{"formula": "wurtzite AlN", "sg": "P63mc", "case": "Sc on Al's site next to a vacancy of Al, net spin 2 μB at charge -1 and 1 μB at charge -2", "xc": "DFT (r2SCAN)", "remark": "such barriers missed their lab check, and real ones can be far lower", "nonradiative hole capture barrier in the Marcus approximation, charge state -2 before capture [eV]": 0.83}
{"formula": "α-quartz SiO2", "sg": "No. 154", "case": "(Al(Si)–V(O)) defect complex, net spin 0 μB at charge +1 and 1 μB at charge 0, in a metastable form at charge +1", "xc": "HISS", "remark": "it has rearranged away from the named sites; one charge is never the lowest (negative U); the carrier changes its orbital on the way; one vibration describes it poorly; such barriers missed their lab check, and real ones can be far lower", "non-radiative electron-capture barrier by Marcus theory, starting from charge state +1 [eV]": 0.14, "classical hole capture barrier at charge 0 from the configuration coordinate diagram [eV]": 0.26, "nonradiative hole capture barrier in the Marcus approximation, charge state 0 before capture [eV]": 0.14}